Computed values

Crystal; Space group; Case; Theory; Remark; Result
Co4RhNb; No. 216; -; r²SCAN+SOC; -; "density of states within about 0.2 eV of the Fermi level 1.080 states/eV per atom; largest spin moment on one atom 1.780 μB; largest orbital moment on one atom, in size 0.066 μB"
V4Cr; R-3m; at 12 GPa; DFT-PBEsol; -; density of states within about 0.2 eV of the Fermi level 1.291 states/eV per atom
InAlZn4Sr2Si2; No. 5; -; vdW-DF-C09; -; density of states within about 0.2 eV of the Fermi level 0.217 states/eV per atom
AlPtSc; No. 189; -; r²SCAN+SOC; -; density of states within about 0.2 eV of the Fermi level 0.619 states/eV per atom
Mo4W3Ta; No. 47; under biaxial strain of +0.75% in the (100) plane; LAK; -; density of states within about 0.2 eV of the Fermi level 0.461 states/eV per atom
Sn3SSe2Te3; No. 156; in the Pt3SSe2Te3 lattice; rVV10; doubtful; density of states within about 0.2 eV of the Fermi level 0.422 states/eV per atom
CuMoVTi; No. 216; -; DFT-HSE06; -; "density of states within about 0.2 eV of the Fermi level 0.856 states/eV per atom; mean Fermi velocity 3.322 10⁵ m/s"
SnCuLa; No. 186; -; DFT-HSE06; doubtful; "density of states within about 0.2 eV of the Fermi level 0.176 states/eV per atom; shear modulus (Hill average) 45.83 GPa; Young's modulus (Hill average) 112.3 GPa; elastic constant C11 147.9 GPa; elastic constant C12 43.27 GPa; elastic constant C13 41.53 GPa"
Al2In3P4Sb; No. 160; +4.5% (0001) biaxial strain, out-of-plane dimension fixed; DFT-r2SCAN; -; "density of states within about 0.2 eV of the Fermi level 0.022 states/eV per atom; energy relative to the unstrained cell 46.28 meV/atom; mean in-plane stress, positive in tension 5.901 GPa"
NiPt2Nb; No. 119; -; DFT (LDA); -; "density of states within about 0.2 eV of the Fermi level 0.511 states/eV per atom; mean Fermi velocity 4.206 10⁵ m/s"
HfAsSb; No. 129; -; TM; -; density of states within about 0.2 eV of the Fermi level 0.329 states/eV per atom
CuAuTiHf; No. 99; -; MS2; -; "density of states within about 0.2 eV of the Fermi level 0.543 states/eV per atom; mean Fermi velocity 4.050 10⁵ m/s"
rutile vanadium dioxide; No. 136; -; DFT (LDA); -; "density of states within about 0.2 eV of the Fermi level 0.767 states/eV per atom; spin polarisation near the Fermi level 20.45 %; largest spin moment on one atom 0.559 μB"
InCuNiHf; No. 216; -; HISS+SOC; -; "density of states within about 0.2 eV of the Fermi level 0.271 states/eV per atom; mean Fermi velocity 6.243 10⁵ m/s; shear modulus (Hill average) 67.57 GPa; Young's modulus (Hill average) 176.1 GPa; elastic constant C11 203.5 GPa; elastic constant C12 121.5 GPa"
BaN2 (barium pernitride); No. 139; -; DFT-r2SCAN; -; "density of states within about 0.2 eV of the Fermi level 0.567 states/eV per atom; mean Fermi velocity 5.371 10⁵ m/s; Drude plasma energy (mean over directions) 5.077 eV; Drude plasma energy (in the basal plane) 4.279 eV; Drude plasma energy (along c) 6.379 eV; resistivity times mean free path, ρλ (mean over directions) 11.19 10⁻¹⁶ Ω m²"
LaRh2AsP; I4mm; -; HSE12s+SOC; -; density of states within about 0.2 eV of the Fermi level 0.600 states/eV per atom
ZrSi2 (zirconium disilicide); No. 63; P = 6 GPa; DFT-r2SCAN; -; density of states within about 0.2 eV of the Fermi level 0.202 states/eV per atom
Al3AuCa3Si2; No. 189; in the Ca3NiAl3Si2 lattice; SCAN; -; density of states within about 0.2 eV of the Fermi level 0.192 states/eV per atom
Zr5W; C2/m; -; DFT-PBEsol; -; "density of states within about 0.2 eV of the Fermi level 1.306 states/eV per atom; shear modulus (Hill average) 40.56 GPa; Young's modulus (Hill average) 107.8 GPa; Poisson's ratio (Hill average) 0.328; longitudinal speed of sound in a polycrystal 4.328 km/s; transverse speed of sound in a polycrystal 2.188 km/s"
Ti3WSi2Ge2; No. 47; -; MS1; -; density of states within about 0.2 eV of the Fermi level 0.480 states/eV per atom
MoGeSi; No. 65; -; DFT-PBEsol; -; "density of states within about 0.2 eV of the Fermi level 0.134 states/eV per atom; shear modulus (Hill average) 169.2 GPa; Young's modulus (Hill average) 395.7 GPa; Drude plasma energy (mean over directions) 2.315 eV; resistivity times mean free path, ρλ (mean over directions) 53.30 10⁻¹⁶ Ω m²; Poisson's ratio (Hill average) 0.169"
RhAu7; No. 225; -; DFT-r2SCAN; -; density of states within about 0.2 eV of the Fermi level 0.521 states/eV per atom
Sn2Mo3V3; No. 155; -; AM05; -; density of states within about 0.2 eV of the Fermi level 0.469 states/eV per atom
LaPt3; Pm-3m; -; SG4; -; density of states within about 0.2 eV of the Fermi level 0.639 states/eV per atom